When the H3PO4-promoted aqueous-phase hydrolysis of the Si-N linkage in the SiF3-NHSi(CH3)3 cluster representing SiCN (extra explicit waters: 3, etchant: 1 M, mechanism: associative) is calculated with ωB97M-V/C-PCM//B3LYP-D4 (remark: this method missed its lab check; ωB97M-V's Si-N barriers are far below those from measured etch rates), the ΔG‡ at 25 °C (maximum rise in G from the reactants or any prior minimum) is 67.1 kJ mol⁻¹ and the lg(k/s⁻¹) per bond from Eyring theory at 25 °C and c(etchant) = 1 mol/L is 1.0.
We ran r2SCAN-D4/SMD//B3LYP-D4 on attack of two HF on the B–O bond of B(OH)F-OSi(OH)3 (borosilicate glass cluster model) in water (3 additional explicit water molecules, 1 M preassociated etchant, associative pathway) (remark: this method missed its lab check; rough, as its top isn't a saddle; a lower path may exist) and found that its ΔG‡ at 25 °C (maximum rise in G from the reactants or any prior minimum) is 45.2 kJ mol⁻¹ and its base-10 logarithm of the per-bond Eyring rate in s⁻¹ at 25 °C and a pre-associated etchant concentration of 1 mol L⁻¹ is 4.9.
We ran PBE0-D3(BJ)/SMD//B3LYP-D4 on the reaction of the F⁻ anion with Ge(OGeH3)2(OH)–OGeH3 (model compound for GeO2) that cleaves the Ge–O linkage in water (3 additional explicit H₂O, etchant at 1 mol L⁻¹, alternative pathway (associative) rather than the lowest found) (remark: this method missed its lab check) and found that its ΔG‡ at 25 °C (maximum rise in G from the reactants or any prior minimum) is 77.4 kJ mol⁻¹.
When the aqueous cleavage of the Ga-O bond of Ga(OH)2(H2O)-OSn(OH)3 (a cluster model of an oxide of In, Ga, Zn or Sn, such as IGZO or ITO) by H2O2 (keeping its O-O bond) (3 added explicit waters, c(etchant) = 1 mol/L, via initial addition of the new group to the metal) is calculated with PBE0-D3(BJ)/SMD//B3LYP-D4 (remark: this method missed its lab check; the metal has fewer neighbors than in many solids, so may react far more easily than its film; the metal may hold too few waters; ωB97M-V's barriers on metals are below measured ones; forms with a further bridge, which can be much lower, were left out), the ΔG‡ at 25 °C (maximum rise in G from the reactants or any prior minimum) is 43.9 kJ mol⁻¹ and the lg(k/s⁻¹) per bond from Eyring theory at 25 °C and c(etchant) = 1 mol/L is 5.1.
When Si–O bond cleavage in Si(OH)2F-OSi(OH)3 (a cluster model of SiO2) by H3PO4 in aqueous solution (extra explicit waters: 6, etchant: 1 M, mechanism: associative) is calculated with LC-ωPBE-D3(BJ)/SMD//B3LYP-D4 (remark: this method missed its lab check), the ΔG‡ at 25 °C (maximum rise in G from the reactants or any prior minimum) is 56.8 kJ mol⁻¹ and the lg(k/s⁻¹) per bond from Eyring theory at 25 °C and c(etchant) = 1 mol/L is 2.8.
We ran r2SCAN-D4/SMD//B3LYP-D4 on the breaking of the silicon-silicon bond in Si(SiH3)(OH)2-SiH3 (a molecular model of silicon) by the HF2⁻ ion in water (extra explicit waters: 2, etchant: 1 M, mechanism: associative) (remark: this method missed its lab check) and found that its ΔG‡ at 25 °C (maximum rise in G from the reactants or any prior minimum) is 52.1 kJ mol⁻¹ and its lg(k/s⁻¹) per bond from Eyring theory at 25 °C and c(etchant) = 1 mol/L is 3.7.
When Si–N bond rupture upon H3PO4 attack on the silicon nitride model compound SiF3-NHSiH3 in aqueous media (extra explicit waters: 2, etchant: 1 M, mechanism: associative) is calculated with PBE0-D3(BJ)/SMD//B3LYP-D4 (remark: this method missed its lab check; rough, as its top isn't a saddle; ωB97M-V's Si-N barriers are far below those from measured etch rates), the maximum Gibbs energy rise from the reactants or any on- or off-path minimum to a later transition state at 25 °C is 41.6 kJ mol⁻¹ and the lg(k/s⁻¹) per bond from Eyring theory at 25 °C and c(etchant) = 1 mol/L is 5.5.
When the reaction of GeH2(SiH3)–SiH3 (model compound for SiGe) with HF and the H3O⁺ ion that cleaves the Ge–Si linkage in water (3 additional explicit waters, 1 M preassociated etchant, dissociative mechanism) is calculated with ωB97M-V/C-PCM//B3LYP-D4 (remark: this method missed its lab check; ωB97M-V's barriers for Ge and SiGe are far above those from measured etch rates), the ΔG‡ at 25 °C (maximum rise in G from the reactants or any prior minimum) is 190.4 kJ mol⁻¹ and the base-10 logarithm of the per-bond Eyring rate in s⁻¹ at 25 °C and a pre-associated etchant concentration of 1 mol L⁻¹ is -20.6.
When the splitting of the Si–N linkage of Si(NH2)2(OH)-NH2 (a molecular model of silicon nitride) by a pair of HF molecules in aqueous media (extra explicit H2O: 3, etchant: 1 mol/L, preassociated, mechanism: associative, path: alternative to lowest found) is calculated with ωB97M-V/C-PCM//B3LYP-D4 (remark: this method missed its lab check; ωB97M-V's Si-N barriers are far below those from measured etch rates), the ΔG‡ at 25 °C (maximum rise in G from the reactants or any prior minimum) is 50.0 kJ mol⁻¹.
We ran ωB97M-V/SMD//B3LYP-D4 on the oxidation of the Ga–P bond in the GaP cluster model Ga(OH)2(H2O)-PH2 by H2O2 in aqueous solution (reactants plus 3 explicit H2O, etchant conc. 1 M, multistep oxidative route) (remark: this method missed its lab check; probably too high, as this functional overestimates saddles with a long O-O bond; the metal has fewer neighbors than in many solids, so may react far more easily than its film; the metal may hold too few waters; ωB97M-V's barriers on metals are below measured ones) and found that its ΔG‡ at 25 °C (maximum rise in G from the reactants or any prior minimum) is 101.6 kJ mol⁻¹ and its lg(k/s⁻¹) per bond from Eyring theory at 25 °C and c(etchant) = 1 mol/L is -5.0.
When the aqueous cleavage of the Si-C bond of SiF3-C6H5 (a cluster model of a low-k film, as made or after a plasma) by OH⁻ (3 further explicit waters, etchant at 1 mol/L, associative path) is calculated with PBE0-D3(BJ)/SMD//B3LYP-D4 (remark: this method missed its lab check), the ΔG‡ at 25 °C (maximum rise in G from the reactants or any prior minimum) is 126.9 kJ mol⁻¹ and the lg(k/s⁻¹) per bond from Eyring theory at 25 °C and c(etchant) = 1 mol/L is -9.4.
We ran LC-ωPBE-D3(BJ)/SMD//B3LYP-D4 on the oxidation of the Ga–Sb bond in the GaSb cluster model GaCl2(H2O)-SbH2 by Br2 in aqueous solution (reactants plus 3 explicit H2O, etchant conc. 1 M, multistep oxidative route) (remark: this method missed its lab check; a deeper minimum may come first, from which it would be higher; rough, as its top isn't a saddle; the metal has fewer neighbors than in many solids, so may react far more easily than its film; the metal may hold too few waters; ωB97M-V's barriers on metals are below measured ones) and found that its ΔG‡ at 25 °C (maximum rise in G from the reactants or any prior minimum) is 15.8 kJ mol⁻¹ and its lg(k/s⁻¹) per bond from Eyring theory at 25 °C and c(etchant) = 1 mol/L is 10.0.
When Al–As bond cleavage in Al(OH)2(H2O)-AsH2 (a cluster model of AlAs) by H3PO4 in aqueous solution (3 additional explicit H₂O, etchant at 1 mol L⁻¹, alternative pathway (direct, no adduct) rather than the lowest found) is calculated with LC-ωPBE-D3(BJ)/SMD//B3LYP-D4 (remark: this method missed its lab check; the metal has fewer neighbors than in many solids, so may react far more easily than its film; the metal may hold too few waters; ωB97M-V's barriers on metals are below measured ones), the ΔG‡ at 25 °C (maximum rise in G from the reactants or any prior minimum) is 33.4 kJ mol⁻¹.
We ran r2SCAN-D4/SMD//B3LYP-D4 on the aqueous H2O2/F⁻ oxidation of the Si-C bond in Si(OSiH3)(OH)2-CH3 (a SiCOH low-k cluster model) (microsolvated by 3 additional waters, 1 M etchant with its components preassociated, oxidation via a stepwise route) (remark: this method missed its lab check) and found that its ΔG‡ at 25 °C (maximum rise in G from the reactants or any prior minimum) is 106.0 kJ mol⁻¹ and its base-10 logarithm of the per-bond Eyring rate in s⁻¹ at 25 °C and a pre-associated etchant concentration of 1 mol L⁻¹ is -5.8.
When the aqueous cleavage of the Si-Si bond of Si(OSiH3)2(SiH3)-SiH3 (a cluster model of silicon under its native oxide) by F⁻ (extra explicit waters: 3, etchant: 1 M, mechanism: associative) is calculated with LC-ωPBE-D3(BJ)/SMD//B3LYP-D4 (remark: this method missed its lab check; B3LYP-D4 and ωB97M-V disagree, so the saddle may be misplaced), the ΔG‡ at 25 °C (maximum rise in G from the reactants or any prior minimum) is 83.3 kJ mol⁻¹ and the lg(k/s⁻¹) per bond from Eyring theory at 25 °C and c(etchant) = 1 mol/L is -1.8.
We ran LC-ωPBE-D3(BJ)/SMD//B3LYP-D4 on acidic Si–O hydrolysis (cluster: Si(OSiH3)2(OH)-OH, model for: SiO2, etchant: aq. H3O⁺) (extra explicit waters: 3, etchant: 1 M, mechanism: associative) (remark: this method missed its lab check; probably too high, as the hydronium must stay beside the bond) and found that its ΔG‡ at 25 °C (maximum rise in G from the reactants or any prior minimum) is 72.5 kJ mol⁻¹ and its lg(k/s⁻¹) per bond from Eyring theory at 25 °C and c(etchant) = 1 mol/L is 0.1.
When the Ge(GeH3)(OH)2-GeH3 + HF reaction in water (Ge-Ge cleavage, Ge cluster model) (no further explicit waters, etchant at 1 mol/L, direct path with no adduct) is calculated with PBE0-D3(BJ)/SMD//B3LYP-D4 (remark: this method missed its lab check; ωB97M-V's barriers for Ge and SiGe are far above those from measured etch rates), the ΔG‡ at 25 °C (maximum rise in G from the reactants or any prior minimum) is 177.8 kJ mol⁻¹ and the lg(k/s⁻¹) per bond from Eyring theory at 25 °C and c(etchant) = 1 mol/L is -18.4.
We ran DLPNO-CCSD(T)/CBS//B3LYP-D4 plus ωB97M-V/SMD solvation on wet-chemical Si-H bond oxidation by aqueous H2SO5 in a SiH2(SiH3)-H cluster representing silicon (3 additional explicit water molecules, 1 M preassociated etchant, single-step oxidation) (remark: this method missed its lab check; B3LYP-D4 and ωB97M-V disagree, so the saddle may be misplaced) and found that its ΔG‡ at 25 °C (maximum rise in G from the reactants or any prior minimum) is 114.5 kJ mol⁻¹ and its base-10 logarithm of the per-bond Eyring rate in s⁻¹ at 25 °C and a pre-associated etchant concentration of 1 mol L⁻¹ is -7.3.
When the aqueous cleavage of the Si-O bond of Si(OH)3-OSi(OH)3 (a cluster model of SiO2) by HF (2 further explicit waters, etchant at 1 mol/L, associative path) is calculated with ωB97M-V/SMD//B3LYP-D4 (remark: this method missed its lab check), the ΔG‡ at 25 °C (maximum rise in G from the reactants or any prior minimum) is 57.1 kJ mol⁻¹, the lg(k/s⁻¹) per bond from Eyring theory at 25 °C and c(etchant) = 1 mol/L is 2.8 and the log10 k_Eyring (second order, per bond, k in L mol⁻¹ s⁻¹, dilute limit, 25 °C) is 2.8.
We ran PBE0-D3(BJ)/SMD//B3LYP-D4 on aqueous Si-Si bond oxidation by H2O2 with added NH3 in the SiHF2-SiH3 cluster used to model silicon (3 additional explicit waters, 1 M preassociated etchant, alternative (not the lowest) path, multistep oxidation) (remark: this method missed its lab check) and found that its ΔG‡ at 25 °C (maximum rise in G from the reactants or any prior minimum) is 31.2 kJ mol⁻¹.
When the Si-H bond of Si(SiH3)F2-H, a model cluster for silicon, oxidized by aqueous H2O2 in the presence of HF (microsolvated by 3 additional waters, 1 M etchant with its components preassociated, oxidation via a stepwise route) is calculated with DLPNO-CCSD(T)/CBS//B3LYP-D4 plus ωB97M-V/SMD solvation (remark: this method missed its lab check), the ΔG‡ at 25 °C (maximum rise in G from the reactants or any prior minimum) is 87.3 kJ mol⁻¹ and the base-10 logarithm of the per-bond Eyring rate in s⁻¹ at 25 °C and a pre-associated etchant concentration of 1 mol L⁻¹ is -2.5.
We ran r2SCAN-D4/SMD//B3LYP-D4 on water-induced Ge–O bond scission of Ge(OH)3-OH in aqueous medium (associative reaction in pure water with 3 more waters included explicitly, alternative to the lowest route found) (remark: this method missed its lab check) and found that its ΔG‡ at 25 °C (maximum rise in G from the reactants or any prior minimum) is 44.5 kJ mol⁻¹.
When F⁻ attack with NH4⁺ on the Ge-Ge bond of GeH(GeH3)2-GeH3 in aqueous solution (germanium cluster model) (direct mechanism without adduct formation, not the lowest-energy route found, 3 extra explicit waters, 1 mol L⁻¹ pre-associated etchant) is calculated with PBE0-D3(BJ)/SMD//B3LYP-D4 (remark: this method missed its lab check; a structure keeps a stray imaginary mode; ωB97M-V's barriers for Ge and SiGe are far above those from measured etch rates), the ΔG‡ at 25 °C (maximum rise in G from the reactants or any prior minimum) is 167.9 kJ mol⁻¹.